First-principles data

BiMg$_{2}$FeO$_{6}$ (R3, #146) by HSE06 -> computed direct band gap 2.53 eV, computed band gap including spin-orbit coupling 2.55 eV
K2NiF4-type rubidium tetrafluorozincate by HSE06 -> computed direct band gap 7.79 eV, computed band gap including spin-orbit coupling 6.73 eV, density ρ 4.32 g/cm3, E$_{hull}$ (compound itself excluded from the hull) -12 meV per atom
ScAsO3 (R3m) by HSE06 -> computed direct band gap 5.78 eV
thallium(I) orthovanadate (Imm2, #44) by HSE06 -> computed direct band gap 3.58 eV, computed band gap including spin-orbit coupling 3.22 eV
ordered Sr$_{0.75}$Ca$_{0.25}$O (Pm-3m, #221) by HSE06 -> computed direct band gap 4.86 eV
RbGaGeAs$_{4}$ (Pnma, #62) by HSE06 -> computed direct band gap 1.19 eV
AgZn$_{3}$InS$_{5}$ (P1, #1) by HSE06 -> computed direct band gap 2.40 eV, computed band gap including spin-orbit coupling 2.39 eV, density ρ 4.42 g/cm3, E$_{hull}$ (compound itself excluded from the hull) 14 meV per atom
LiCuIn$_{2}$Te$_{4}$ (I-4, #82) by HSE06 -> computed direct band gap 1.52 eV, computed band gap including spin-orbit coupling 1.25 eV